- the reaction SiF3I* → SiF2I* + F* on Si-terminated hexagonal MoSi2(10-11): harmonic transition-state theory on rev-vdW-DF2 (remark: this method missed its lab check on barriers; a lower path, on which other bonds change too, may exist; further bonds break past the saddle) base-10 logarithm of the forward reaction rate constant in s⁻¹ at 200 °C 0.8, base-10 logarithm of the forward reaction rate constant in s⁻¹ at 300 °C 2.8, base-10 logarithm of the forward reaction rate constant in s⁻¹ at 400 °C 4.2, log10 of the reverse rate constant in s⁻¹ at 300 °C, per site at unit coverages -2.9, log10 of the reactive sticking coefficient at 300 °C -10.7
- one N atom replacing one O atom in amorphous In-Ga-Zn oxide (In:Ga:Zn atomic ratio 1:3:2), at an O site originally bonded to Ga at 1.79 Å, Zn at 1.94 Å, Zn at 2.10 Å, In at 2.41 Å: r2SCAN (remark: a learned potential made the glass; not checked against measurements, and a related check on crystals missed; a single hole may be bound too weakly; one site in one model) (-/0) defect level below the bottom of the conduction band 0.64 eV, (-/0) defect level above the top of the valence band 0.99 eV
- Mo(NH)F3* decomposition to Mo(NH)F2* + F* over Mo/N-terminated β-Mo2N(001): r²SCAN+rVV10//rev-vdW-DF2 (remark: the same calculation in rev-vdW-DF2 missed its lab check) energy barrier for the surface reaction from the adsorbed initial state 1.12 eV
- amorphous oxide of In and Ga in the atomic ratio 3:1, In atom (bonded to 5 O and 1 H; to 6 O without the defect; 2.44 Å from the defect) at an O vacancy holding one H (charge +1; as H on metal; the missing O was bonded to 4 In; nearest metals In at 2.0 Å, In at 2.4 Å, In at 2.5 Å, In at 2.6 Å and In at 3.2 Å): LAK on r²SCAN geometries (remark: such values missed their lab check, which had only other elements; a learned potential made the glass) ¹¹⁵In quadrupole coupling C_Q (eQV_zz/h) 116 MHz
- Al [No. 225], freestanding 0.45-nm-diameter nanowire oriented along the [100] direction, 4 atoms per repeat: RPBE on rescaled r²SCAN geometries (remark: run without spin, though it may be magnetic) density of states at the Fermi level 0.702 states/(eV atom)
- initially bare NiAl(110), after adsorbing 17.3 F per nm², 0.92 nm² cell: r²SCAN+rVV10 (remark: a rebuilt layer, which a real surface needn't reach; from a provisional projection) ⟨ICOHP⟩ of intact Al–Ni back bonds, before modification, surface Al sites taking up 1 added F -1.42 eV, ⟨ICOHP⟩ of intact Al–Ni backbonds, after modification, surface Al with 1 added F -1.71 eV
- a Si dangling bond (backed by three O) near the interface of SiO2 on Si(001), 3.1 Å into the amorphous SiO2 from interface 1, total charge +1, reaction: Si-H + H on an anion → bare Si + H2: r2SCAN (remark: one path at one site in one model; the H2 is bound to the site; only H's modes are counted; the same calculation in HSE06 missed its lab check) zero-point energy of the transition state minus that of the reactant state, with hydrogen -0.151 eV, zero-point energy of the transition state minus that of the reactant state, with deuterium -0.107 eV, ΔZPE of the reverse barrier with hydrogen -0.018 eV, ΔZPE of the reverse barrier with deuterium -0.013 eV, zero-point energy correction to the reaction energy, with hydrogen -0.133 eV, reaction ZPE change, products minus reactants, with D -0.094 eV
- Ag [No. 225], free-standing (111) slab, 4.98 nm thick,, 21 atomic layers, 300 K, current along [1-21]: RPBE on rescaled r²SCAN geometries (remark: not checked against measurements) ballistic conductance divided by width (G_b/W) 52.9 G₀/nm, G_ballistic/A 0.804 ×10¹⁵ S/m², (G_bal/A)/(G_bal/A)_bulk 0.969, σ/σ_bulk in the constant relaxation time approximation with τ = τ_bulk 0.953
- gaseous GaHI2, name: hydridodiiodogallium: ωB97M-V without VV10//ωB97X-D3(BJ) (remark: not checked against measurements) mean static electronic polarizability ⟨α⟩ 15.0 Å^3
- the gas-phase reaction AlH2(CH3) → AlH(CH3) + H: RPBE//PBE0-D3(BJ) (remark: not checked against measurements) reaction enthalpy at 298 K 324.7 kJ mol⁻¹
- indium gallium zinc oxide InGaZnO4 [No. 10], pair made of a Zn antisite on the Ga site and an O vacancy (Zn_Ga–V_O), with its cations ordered, on the O site with 2 Ga + 2 Zn neighbours at a mean 1.99 Å, net spin 1 μB at charge 0 and 0 μB at charge -1: DD-r²SCAN (remark: one charge is never the lowest (negative U)) generalised configuration coordinate offset ΔQ between the 0 and -1 charge states 4.67 amu^½ Å, maximum displacement of any atom between the q = 0 and q = -1 geometries 0.30 Å
- diamond cubic Si [Fd-3m], interstitial H, charge -1, no free-carrier scattering, 1e20 defects/cm³: PBEsol (partly with r²SCAN force constants) + T-matrix and Boltzmann transport (remark: the same calculation in r2SCAN missed its lab check on dopants that give free carriers; from a small supercell, whose images affect the defect strongly) loss of lattice thermal conductivity (LTC) at 300 K 25 %, thermal resistivity increment ΔW (300 K) 2.5 m K/kW
- gaseous SiCl3Br, name: bromotrichlorosilane: B2GP-PLYP-D3(BJ)//ωB97X-D3(BJ) ionisation energy (vertical) 11.26 eV, AIE 10.80 eV
- ClF3 adsorbate on a clean TiO2(101) substrate (anatase phase), coverage 0.86 per nm², reacted: split into F2Cl (on O) and F (on Ti), 1 Cl-F bond opened: HSE06-D3//r²SCAN+rVV10 (remark: not checked against measurements; other products may be lower) E_ads for reactive adsorption from the gas phase (negative if exothermic) -1.26 eV
- wurtzite AlN doped with 16.7% Y on the cation sites, stress-free, one quasi-random Al40Y8N48 cell: PBEsol (remark: the same calculation in r2SCAN+rVV10 missed its lab check) optical dielectric constant normal to the c-axis 5.14, ion-clamped dielectric constant parallel to c 5.31
- amorphous SiO2 with 4.1 OH/nm², trimethylaluminium adsorbed on a full inhibitor layer of bis(dimethylamino)dimethylsilane (bound by SiMe2(NMe2)2 + H* → SiC4H12N* + C2H7N; 2.1 per nm²), 1.45 nm² cell: optB88-vdW//r²SCAN+rVV10 (remark: not checked against measurements; one patch of a glass that a learned potential made; the slab has a lower form) adsorption energy for molecular (undissociated) adsorption, negative if favourable -1.26 eV
- surface dissociation step NH2NH* + * → NH2N* + H* on Hf/N-terminated HfN(100): harmonic transition-state theory on RPBE//rev-vdW-DF2 (remark: the program warned about an electronic state) base-10 logarithm of the forward reaction rate constant in s⁻¹ at 200 °C -6.5, base-10 logarithm of the forward reaction rate constant in s⁻¹ at 300 °C -3.2, base-10 logarithm of the forward reaction rate constant in s⁻¹ at 400 °C -0.9, log10 of the reverse rate constant in s⁻¹ at 300 °C, per site at unit coverages 0.9
- gaseous BeBr, name: beryllium monobromide: binary-encounter-Bethe (BEB) theory on Hartree-Fock orbitals with an ωB97M-V threshold (remark: not checked against measurements) Maxwellian electron-impact ionization rate coefficient at T_e = 2 eV 3.6e-16 m³/s, Maxwellian electron-impact ionization rate coefficient at T_e = 3 eV 2.4e-15 m³/s, Maxwellian electron-impact ionization rate coefficient at T_e = 5 eV 1.3e-14 m³/s, Maxwellian electron-impact ionization rate coefficient at T_e = 10 eV 5.6e-14 m³/s
- Nb(110) bearing 0.8 terrace Cl per nm², etch step *NbCl + *Cl → NbCl2(g) (the Nb is an adatom, and takes Cl from the terrace), 1.23 nm² cell: r²SCAN+rVV10 (remark: the open-shell product is less sure) ZPE correction to ΔE_r to the separated products -0.05 eV
- F-decorated Σ5 (310)[001] symmetric tilt grain boundary in bcc Mo, interstitial, 6.37 solute atoms per nm²: PBEsol + Landauer transport (remark: the same calculation in r2SCAN missed its lab check on pure metals' clean boundaries; the solute changed the boundary's structure) RA_doped − RA_clean 0.7 fΩ m², RA 1.34 fΩ m², average electron reflection coefficient 62.8 %, Landauer conductance per unit cross-sectional area 0.4701 ×10¹⁵ S/m²
- titanium bromide TiBr2 [No. 164]: rev-vdW-DF2 (remark: not checked against measurements; has imaginary modes; open d shells are described poorly without a U) harmonic formation enthalpy at 298 K relative to solid Ti and gaseous Br2 at 1 bar -1.274 eV/atom
- oxidative addition reaction MoI4 + SiH4 → MoH(SiH3)I4 in the gas phase: transition-state theory with Eckart tunneling on ωB97M-V//ωB97X-D3(BJ) (remark: this method missed its lab check on rates; part of the path wasn't followed, so the barrier may be higher; needs a change of spin, so may be far slower; may be far slower at low pressure; a path in another spin may be far faster) singlet-channel log₁₀[k_∞(100 °C)/(cm³ molecule⁻¹ s⁻¹)] -37.9, singlet-channel log₁₀[k_∞(200 °C)/(cm³ molecule⁻¹ s⁻¹)] -32.6, singlet-channel log₁₀[k_∞(300 °C)/(cm³ molecule⁻¹ s⁻¹)] -29.1, singlet-channel log₁₀[k_∞(400 °C)/(cm³ molecule⁻¹ s⁻¹)] -26.6
- amorphous In-Ga-Zn oxide (In:Ga:Zn = 2:3:1), metal with a share of the trapped electrons at an O vacancy (charge 0): HSE06 ΔSCF on r²SCAN geometries (remark: not checked against measurements; a learned potential made the glass) Ga 2p binding energy minus its mean value in the defect-free film (averaged over 7 Ga sites) -0.38 eV, min. ΔBE(Ga 2p) (7 Ga sites, vs. mean Ga BE of the defect-free film) -0.78 eV, highest Ga 2p core-level shift among 7 Ga sites, relative to the mean Ga 2p binding energy of the defect-free film -0.03 eV, 1σ of the Ga 2p CLS (N = 7 sites with Ga as that atom) 0.29 eV
- RuAl [Pm-3m], Fe on Ru's site at the antiphase boundary on (112), with a shift of 1/2[11-1], after sliding sideways from the ideal structure: RPBE on r²SCAN geometries (remark: not checked against measurements) ΔE_seg (site adjacent to the fault plane, nearest position, negative = segregation favored) -0.251 eV